First-principles data

According to r2SCAN+rVV10 shifted to the HSE06 gap, AgMg2AlTe4 (silver magnesium aluminum telluride) [I-42m] has a theoretical blueshift of the absorption onset from the bandgap of 0.11 eV, an E_onset (direct absorption, α = 10/μm) of 3.40 eV, a direct contribution to the absorption coefficient at 589 nm of 0.00 per μm and a maximum theoretical PV efficiency for a 0.5-micrometer-thick absorber (direct absorption only) of 7.4 %.
According to r2SCAN+rVV10 shifted to the HSE06 gap, V2SiTe4 [P2_1/c] has a theoretical blueshift of the absorption onset from the bandgap of 0.18 eV, an E_onset (direct absorption, α = 10/μm) of 1.48 eV, a direct contribution to the absorption coefficient at 589 nm of 30 per μm and a maximum theoretical PV efficiency for a 0.5-micrometer-thick absorber (direct absorption only) of 28.6 %.